Simulation summary

Q: What does r2SCAN give for HfTi2Bi intermetallic (P4/mmm)?
A: The E_f is -0.14 eV per atom.

Q: What does r2SCAN give for SrCa2MgF8 (P2/m)?
A: The bulk-to-shear modulus ratio is 2.48, the longitudinal speed of sound is 6.00 km/s, the v_t is 3.07 km/s, the mean acoustic wave velocity is 3.44 km/s, the Debye temperature is 433 K and the theoretical minimum κ_L is 1.2 W m⁻¹ K⁻¹.

Q: What does r2SCAN give for Hf5Rh6Au intermetallic (Immm)?
A: The imaginary part of the dielectric constant due to interband transitions at 3 eV is 14 and the imaginary part of the dielectric constant due to interband transitions at 5 eV is 14.

Task: estimate the r2SCAN result for SrCa4Au2 (P21/m).
Answer: Fermi-level DOS projected onto Sr 4d orbitals (per eV per Sr atom) 0.85, Fermi-level DOS projected onto Ca 3d orbitals (per eV per Ca atom) 0.65 and Fermi-level DOS projected onto Au 5d orbitals (per eV per Au atom) 0.044